{"formula": "amorphous SiO2 with 4.1 OH per nm²", "case": "MoO2Cl2 adsorbed on a full inhibitor layer of trimethoxy(propyl)silane (bound by Si(nPr)(OMe)3 + H* → SiC5H13O2* + CH4O; 2.8 per nm²), 1.45 nm² cell, gas at 10 Pa", "xc": "transition-state theory on r2SCAN+rVV10", "remark": "not checked against measurements; one patch of a glass that a learned potential made; the slab has a lower form; with estimated vibrations", "log10 of the equilibrium fractional coverage by the intact molecule, ignoring reactions (400 °C)": -10.1}
{"formula": "RuSi (ruthenium monosilicide)", "sg": "Pm-3m", "case": "free-standing 1.02 nm thick (100) film, 7 atomic planes thick, silicon outermost on each side", "xc": "PBEsol + non-self-consistent spin-orbit coupling on rescaled r2SCAN geometries", "remark": "functionals differ widely on its moments", "density of states at the Fermi level [states/(eV atom)]": 0.645}
{"formula": "bixbyite yttrium sesquioxide", "case": "O monovacancy, charge +1, spin 1/2, about C1 symmetry, nucleus: Y with 5 O at 2.17 to 2.27 Å, 4.23 Å from the atom with the most spin", "xc": "DD-PBE0 on HSE06 geometries", "net spin on the atom (in its Voronoi cell) [electrons]": 0.175}
{"formula": "decomposition of surface-bound Mo((CH3)3CN)(N(CH3)2) to adsorbed Mo(N(CH3)2) and (CH3)3CN fragments on the molybdenum (111) surface", "xc": "harmonic transition-state theory on r2SCAN+rVV10//rev-vdW-DF2", "remark": "the same calculation in rev-vdW-DF2 missed its lab check on barriers", "log10 of the forward rate constant in s⁻¹ (200 °C)": -1.3, "log10 of the forward rate constant in s⁻¹ (300 °C)": 1.2, "log10 of the forward rate constant in s⁻¹ (400 °C)": 2.9, "log10 of the backward rate constant in s⁻¹ (300 °C, per site at unit coverages)": 5.0}
{"formula": "gas-phase dissociation AlMe3(CO) → AlMe2(CO) + CH3", "xc": "PBE0-D3(BJ)//ωB97X-D3(BJ)", "remark": "not checked against measurements", "bond dissociation energy at 0 K [eV]": 2.79}
{"formula": "perovskite SrTiO3/SrHfO3 (111) superlattice", "case": "(m, n) = (3, 1) cation layers, stress σ = 0, space group P-1", "xc": "r2SCAN+rVV10", "remark": "not checked against measurements", "mean bond length of Sr [Å]": 2.739, "shortest bond of Sr [Å]": 2.562, "effective coordination number of Sr": 10.8, "largest displacement of Sr from its ideal site [Å]": 0.08, "mean bond length of Ti [Å]": 1.959, "shortest bond of Ti [Å]": 1.933}
{"formula": "(2×2)-O/Ru(0001) (0.25 ML, hcp hollow)", "case": "surface O atom (bonded to 3 Ru, and to Hf of the adsorbate; 0.1 Å above the adsorbate-free surface's top heavy atom) beside intact adsorbed Hf(NMe2)4, adsorbed at a surface density of 0.99 × 10¹⁴ per cm²", "xc": "r2SCAN ΔSCF on r2SCAN+rVV10 geometries", "remark": "its lab check passed, but had no case like this", "core-level O 1s binding energy (from the Fermi level, calibrated to one measured line) [eV]": 530.45}
{"formula": "AlH(CH3)F* → Al(CH3)F* + H* on Al/Rh-terminated RhAl(110)", "xc": "optB88-vdW//rev-vdW-DF2", "remark": "this method puts whole depositions too far uphill", "reaction energy (each species adsorbed separately) [eV]": 0.05}
{"formula": "dissociation of adsorbed BH2 into adsorbed BH and H on Ir(111)", "xc": "rev-vdW-DF2", "remark": "this method missed its lab check", "activation barrier from the adsorbed reactant [eV]": 0.01}
{"formula": "InGaZnO4 (indium gallium zinc oxide)", "sg": "P2/m", "case": "Mg-for-Zn substitution complexed with interstitial O, ordered cations, ground-state configuration in each charge state", "xc": "DD-r2SCAN", "remark": "the pair may not be bound; not checked against measurements", "relaxation volume (charge 0) [Å³]": 7.9, "slope of the formation energy with tensile biaxial strain in the (001) plane (charge 0) [meV/%]": -133, "slope of the formation energy with tensile strain under uniaxial stress along [100] (charge 0) [meV/%]": -52}
{"formula": "gas-phase dissociation Si(tBu)F3 → Si(tBu)F2 + F", "xc": "B2GP-PLYP-D3(BJ)//ωB97X-D3(BJ)", "remark": "not checked against measurements", "bond dissociation energy at 0 K [eV]": 6.94}
{"formula": "gas-phase negative ion formation via e⁻ + AuBr2 → AuBr + Br⁻", "xc": "r2SCAN-D4//ωB97X-D3(BJ)", "remark": "not checked against measurements; includes a large, rough spin-orbit shift", "thermochemical threshold energy at 0 K [eV]": -0.64}
{"formula": "the gas-phase dissociative electron attachment e⁻ + AlCl2(NMe3) → AlCl2⁻ + NMe3", "xc": "CCSD(T)//ωB97X-D3(BJ)", "remark": "not checked against measurements", "thermochemical threshold energy at 0 K [eV]": -0.87}
{"formula": "ordered Hf0.5Zr0.5O2", "sg": "P-1", "case": "Pb-for-Zr substitution, ordered alloy", "xc": "G0W0@r2SCAN + r2SCAN relaxation energies", "remark": "spin-orbit coupling matters here, and is left out; the host's gap may be too narrow; the carriers probably lie mostly on the host's atoms; not converged with the cell's size; not checked against measurements", "transition level above valence band (0/-2) [eV]": 3.04}
{"formula": "BaTiO3 (barium metatitanate)", "sg": "P4mm", "case": "tetragonal perovskite structure", "xc": "RPBE", "remark": "in r2SCAN the structure is unstable, or nearly so, even before it's strained", "lattice constant a [Å]": 3.987, "lattice constant c [Å]": 4.439}
{"formula": "surface-bound SiHOCH3 on silicon-terminated NbSi2(10-12)", "xc": "rev-vdW-DF2", "remark": "this method missed its lab check; the surface itself rearranges", "formation energy (against CH4(g), H2O(g), SiH4(g) and H2(g)) [eV]": -0.62}
{"formula": "tetragonal (P42/nmc) ZrO2 with Ge on 6.25% of the cation sites", "case": "clamped to the polar phase's (111) plane at -3% biaxial strain, in its own lowest orientation, one quasi-random Zr30Ge2O64 cell", "xc": "r2SCAN+rVV10", "remark": "this method missed its lab check; the tetragonal cell is distorted, and is tetragonal only on average", "energy relative to the antipolar Pbca film [meV per formula unit]": -58.7}
{"formula": "clean cubic TaN(100) in a distorted geometry", "case": "S atom (in F2S; bonded to 2 F, and to Ta of the surface) of reacted SF6 (split into F2S (on Ta) and 4 × F (on Ta)), adsorbed at a surface density of 0.65 × 10¹⁴ per cm²", "xc": "PBEsol ΔSCF on r2SCAN+rVV10 geometries", "remark": "its lab check passed, but had no case like this; the thin slab distorts; the surface is metastable, as it has a lower form; the slab is probably too thin, so it may be 0.4 eV off; other products may be lower", "core-level S 2p3/2 binding energy (from the Fermi level, calibrated to one measured line) [eV]": 165.35}
{"formula": "Ti (titanium)", "sg": "P6_3/mmc", "case": "interstitial F at the prismatic ⟨a⟩ edge dislocation, Burgers vector b = 1/3⟨11-20⟩, dislocation line ∥ [0001], glide plane (1-100), defect spacing along the line 9.2 Å", "xc": "GGA-PBEsol", "remark": "the same calculation in r2SCAN missed its lab check in other metals", "binding energy to the dislocation (positive if they attract) [eV]": 0.27}
{"formula": "interstitial-type H defect near the boundary of non-crystalline HfO2 on non-crystalline In3GaZn2O8", "case": "0.8 Å inside a-In3GaZn2O8 from interface 2, coordinated by 1 O (q = +1) or 1 In (q = -1)", "xc": "TASK", "remark": "one site in one model; shallow levels aren't counted", "stable charge across the gap of amorphous In3GaZn2O8 [e]": 1}
{"formula": "bare Co(0001) slab", "case": "surface Co atom (bonded to 9 Co, and to B of the adsorbate; level with the adsorbate-free surface's top heavy atom; one of 3 alike) beside reacted BCl3 (split into BCl (on Co) and 2 × Cl (on Co)), adsorbed at a surface density of 1.19 × 10¹⁴ per cm²", "xc": "r2SCAN ΔSCF on r2SCAN+rVV10 geometries", "remark": "its lab check passed, but had no case like this; other products may be lower; about the mean of a spin-split line", "core-level Co 2p3/2 binding-energy shift (relative to the substrate's own line) [eV]": -0.02, "initial-state part of the Co 2p3/2 shift (relative to the substrate's own line) [eV]": -0.05, "final-state (screening) part of the Co 2p3/2 shift (relative to the substrate's own line) [eV]": 0.03}
{"formula": "aqueous conversion of [Zn(C6H5O7)(OH)(H2O)]²⁻ (distorted trigonal bipyramidal, singlet, ligand bound by 1 alcohol OH and 2 carboxyl O, protonated at coordinated alcohol O) to [Zn(C6H5O7)(OH)(H2O)2]²⁻ (square pyramidal, singlet, ligand bound by 1 alcohol OH and 1 carboxyl O, protonated at coordinated alcohol O)", "case": "balanced by liquid water; ligand, in any protonation state: citrate", "xc": "LC-ωPBE-D3(BJ)/SMD//B3LYP-D4 with no outer waters", "remark": "not checked against measurements", "standard Gibbs energy change at 25 °C [kJ/mol]": 33.7}
{"formula": "bare Pnma-NiSi(010) (shortest cell edge along b)", "case": "surface Ni atom (bonded to 4 Si; level with the surface's top heavy atom; one of 4 alike)", "xc": "PBEsol ΔSCF on r2SCAN+rVV10 geometries", "remark": "its lab check passed, but had no case like this; the thin slab distorts; the surface is metastable, as it has a lower form", "core-level Ni 2p3/2 binding-energy shift (relative to the substrate's own line) [eV]": -0.81}
{"formula": "amorphous In-Ga-Zn-O (In:Ga:Zn = 4:2:3)", "case": "O atom (bonded to 2 In, 1 Ga and 1 Zn; 3.68 Å from the defect) at interstitial H (charge -1; as H on metal; nearest metals Zn at 1.6 Å, In at 1.9 Å, In at 2.4 Å, In at 3.1 Å and In at 3.2 Å)", "xc": "HSE06 on r2SCAN geometries", "remark": "such values missed their lab check; a learned potential made the glass; usually not the lowest form at this charge; includes a lasting rearrangement of the glass", "quadrupole coupling C_Q of ¹⁷O [MHz]": -1.87}